C9H20N2O4 (Cmc21, #36); r²SCAN+rVV10; mean Bader charge (C) 0.11 e; mean Bader charge (H) 0.11 e; mean Bader charge (O) -0.74 e; mean Bader charge (N) -0.11 e
Y4RuRh2 (I4/mmm); DFT (r2SCAN); states at the Fermi level 0.53 per eV per atom
GaFeSc (Imma, #74); DFT (r2SCAN); site moments (Sc) -0.40 μB; site moments (Fe) 2.49 μB; site moments (Ga) -0.04 μB
AuSnTe (Pca21); r²SCAN+rVV10; states at Fermi level with spin-orbit coupling 0.46 per eV per atom
In7Pd4Y3 (C2/m, #12); DFT (r2SCAN); colour CIELAB (L*) 82; colour CIELAB (a*) 0.00; colour CIELAB (b*) 12; colour CIELAB (C*) 12
TiFe2Sr3O9 (P-3m1, #164); r²SCAN+U; electrons per atom (filled shells, Fe 3d) 5.6; band centre from the Fermi level (filled shells, Fe 3d) -5.85 eV; electrons per atom (filled shells, Ti 3d) 2.0; band centre from the Fermi level (filled shells, Ti 3d) -3.40 eV; electrons per atom (filled shells, O 2p) 5.1; band centre from the Fermi level (filled shells, O 2p) -2.42 eV
InY3C3 (Pmma, #51); DFT (r2SCAN); unscreened plasma energy of free electrons 3.43 eV; least unscreened plasma energy over polarisations 2.25 eV; lowest plasmon 14.28 eV; sunlight absorbed by an opaque piece 55 %; daylight through a 10 nm film 42 %; width of hyperbolic range 0.00 eV
BiNi5Sc12 (Immm, #71); DFT (r2SCAN); field gradient Vzz (Bi) 12.5 ×10²¹ V/m²; field gradient's asymmetry (Bi) 0.07; quadrupole coupling size (Bi) 128 MHz; highest NQR line (Bi) 21.3 MHz